Computed values

## TiZr$_{4}$S$_{5}$ (C2/m)
GGA-PBEsol results
atomic volume: 18.5 Å^3/atom

## GaB$_{4}$As$_{3}$PSb (P1)
SevenNet-l3i5+D3(BJ) (machine-learned potential) results
atomic volume: 15.1 Å^3/atom

## SnAg$_{6}$SO$_{8}$ (I4$_{1}$/amd), biaxially strained by -1% in the (110) plane
MACE-MPA-0 (machine-learned potential) results
atomic volume: 15.2 Å^3/atom

## AlCuMg$_{2}$Se$_{4}$ (I-42m)
vdW-DF results
atomic volume: 25.9 Å^3/atom

## Ga$_{5}$NP$_{4}$ (Imm2)
GFN1-xTB (tight binding) results
atomic volume: 20.5 Å^3/atom

## In2AlPAs2 (P3m1), at 3 GPa
SCAN results
atomic volume: 24.4 Å^3/atom

## Zn$_{3}$PbSe$_{2}$Te$_{2}$ (Pmm2)
optB88-vdW results
atomic volume: 31.0 Å^3/atom

## MoW$_{2}$ZrSe$_{3}$S$_{5}$ (Pm), uniaxial strain ε = +1% along [100]
rev-vdW-DF2 results
atomic volume: 20.0 Å^3/atom